DFT results

We ran r2SCAN shifted to the HSE06 gap on Tl$_3$LiF$_4$ (Pmn2$_1$, No. 31) and found that its direct optical absorption onset E$_{onset}$ at 1 μm⁻¹ is 3.96 eV, its calculated energy difference ΔE (absorption onset minus band gap) is 0.34 eV, its direct optical absorption onset E$_{onset}$ at 10 μm⁻¹ is 4.32 eV, its α$_{direct}$ at λ = 589 nm is 0.00 per μm and its maximum theoretical PV efficiency for a 0.5-micrometer-thick absorber (direct absorption only) is 0.1 %. When LaSr$_2$SbO$_6$ (P2$_1$/c, No. 14) is calculated with r2SCAN shifted to the HSE06 gap, the direct optical absorption onset E$_{onset}$ at 1 μm⁻¹ is 6.03 eV, the calculated energy difference ΔE (absorption onset minus band gap) is 0.51 eV, the direct optical absorption onset E$_{onset}$ at 10 μm⁻¹ is 6.41 eV, the α$_{direct}$ at λ = 589 nm is 0.00 per μm and the maximum theoretical PV efficiency for a 0.5-micrometer-thick absorber (direct absorption only) is 0.0 %. We ran r2SCAN shifted to the HSE06 gap on K2TiO3 (Cmcm) and found that its direct optical absorption onset E$_{onset}$ at 1 μm⁻¹ is 5.23 eV, its calculated energy difference ΔE (absorption onset minus band gap) is 0.03 eV, its direct optical absorption onset E$_{onset}$ at 10 μm⁻¹ is 5.46 eV, its α$_{direct}$ at λ = 589 nm is 0.00 per μm and its maximum theoretical PV efficiency for a 0.5-micrometer-thick absorber (direct absorption only) is 0.0 %. When K2TlInCl6 (R3) is calculated with r2SCAN+rVV10 shifted to the HSE06 gap, the direct optical absorption onset E$_{onset}$ at 1 μm⁻¹ is 4.30 eV, the calculated energy difference ΔE (absorption onset minus band gap) is 0.36 eV, the direct optical absorption onset E$_{onset}$ at 10 μm⁻¹ is 4.31 eV, the α$_{direct}$ at λ = 589 nm is 0.00 per μm and the maximum theoretical PV efficiency for a 0.5-micrometer-thick absorber (direct absorption only) is 0.0 %. We ran r2SCAN shifted to the HSE06 gap on BaBON (P2$_1$/c, No. 14) and found that its direct optical absorption onset E$_{onset}$ at 1 μm⁻¹ is 4.40 eV, its calculated energy difference ΔE (absorption onset minus band gap) is 0.33 eV, its direct optical absorption onset E$_{onset}$ at 10 μm⁻¹ is 5.31 eV, its α$_{direct}$ at λ = 589 nm is 0.00 per μm and its maximum theoretical PV efficiency for a 0.5-micrometer-thick absorber (direct absorption only) is 0.0 %. When InAlW2O8 (P-3m1) is calculated with r2SCAN+U shifted to the HSE06 gap, the direct optical absorption onset E$_{onset}$ at 1 μm⁻¹ is 4.92 eV, the calculated energy difference ΔE (absorption onset minus band gap) is 0.06 eV, the direct optical absorption onset E$_{onset}$ at 10 μm⁻¹ is 4.99 eV, the α$_{direct}$ at λ = 589 nm is 0.00 per μm and the maximum theoretical PV efficiency for a 0.5-micrometer-thick absorber (direct absorption only) is 0.0 %. We ran r2SCAN+rVV10 shifted to the HSE06 gap on C$_{12}$H$_{20}$N$_2$OSi (P2$_1$, No. 4) and found that its direct optical absorption onset E$_{onset}$ at 1 μm⁻¹ is 4.76 eV, its calculated energy difference ΔE (absorption onset minus band gap) is 0.08 eV, its direct optical absorption onset E$_{onset}$ at 10 μm⁻¹ is 6.48 eV, its α$_{direct}$ at λ = 589 nm is 0.00 per μm and its maximum theoretical PV efficiency for a 0.5-micrometer-thick absorber (direct absorption only) is 0.0 %. We ran r2SCAN+U shifted to the HSE06 gap on NiNa$_3$K$_3$F$_8$ (R-3m, No. 166) and found that its direct optical absorption onset E$_{onset}$ at 1 μm⁻¹ is 7.46 eV, its calculated energy difference ΔE (absorption onset minus band gap) is 1.24 eV, its direct optical absorption onset E$_{onset}$ at 10 μm⁻¹ is 7.80 eV, its α$_{direct}$ at λ = 589 nm is 0.00 per μm and its maximum theoretical PV efficiency for a 0.5-micrometer-thick absorber (direct absorption only) is 0.0 %. We ran r2SCAN+rVV10 shifted to the HSE06 gap on SnTlCsBr6 (P312, no. 149) and found that its direct optical absorption onset E$_{onset}$ at 1 μm⁻¹ is 2.76 eV, its calculated energy difference ΔE (absorption onset minus band gap) is 0.18 eV, its direct optical absorption onset E$_{onset}$ at 10 μm⁻¹ is 2.84 eV, its α$_{direct}$ at λ = 589 nm is 0.00 per μm and its maximum theoretical PV efficiency for a 0.5-micrometer-thick absorber (direct absorption only) is 5.0 %. When hexagonal perovskite BaNiO3 is calculated with r2SCAN+U shifted to the HSE06 gap, the direct optical absorption onset E$_{onset}$ at 1 μm⁻¹ is 3.49 eV, the calculated energy difference ΔE (absorption onset minus band gap) is 0.25 eV, the direct optical absorption onset E$_{onset}$ at 10 μm⁻¹ is 3.67 eV, the α$_{direct}$ at λ = 589 nm is 0.00 per μm and the maximum theoretical PV efficiency for a 0.5-micrometer-thick absorber (direct absorption only) is 1.5 %. When CoN$_2$F$_2$ (P-3m1, No. 164) is calculated with r2SCAN+rVV10 shifted to the HSE06 gap, the direct optical absorption onset E$_{onset}$ at 1 μm⁻¹ is 6.35 eV, the calculated energy difference ΔE (absorption onset minus band gap) is 1.14 eV, the direct optical absorption onset E$_{onset}$ at 10 μm⁻¹ is 7.79 eV, the α$_{direct}$ at λ = 589 nm is 0.00 per μm and the maximum theoretical PV efficiency for a 0.5-micrometer-thick absorber (direct absorption only) is 0.0 %. When AsSO$_5$ (P-1, No. 2) is calculated with r2SCAN shifted to the HSE06 gap, the direct optical absorption onset E$_{onset}$ at 1 μm⁻¹ is 3.03 eV, the calculated energy difference ΔE (absorption onset minus band gap) is 0.00 eV, the direct optical absorption onset E$_{onset}$ at 10 μm⁻¹ is 3.43 eV, the α$_{direct}$ at λ = 589 nm is 0.00 per μm and the maximum theoretical PV efficiency for a 0.5-micrometer-thick absorber (direct absorption only) is 4.2 %.